Computed values

compound  space group  case  method  remark  surface energy [J/m2]
(001)-oriented tetragonal HfTa2C3 surface  I4/mmm  slab thickness = 6.7 Å  vdW-DF-cx  doubtful: it includes the strain energy of another functional's geometry  2.12
HfNbN2  P-6m2  (11-20) surface, 4.6 Å film  PET-OMAD-S (machine-learned potential)  -  2.44